Calculated properties

When Sr6PbGeO2 in Fm-3m, No. 225 is calculated with DFT-r2SCAN, the magnetic moment is 0.00 μB/atom.

We ran DFT-r2SCAN on CaBi2O4 in C2/c, No. 15 and found that its magnetic moment is 0.00 μB/atom.